Calculated properties

CsInMo2O8 (space group P-3m1), on the lattice of RbInMo2O8 / HSE / computed energy gap: 5.93 eV
Zr2SSeTe2 (space group P3m1, #156), uniaxial strain ε = +1% along [11-20] / rVV10 (remark: without LO-TO splitting) / highest phonon wavenumber at q = 0 (without LO–TO splitting): 271 cm^-1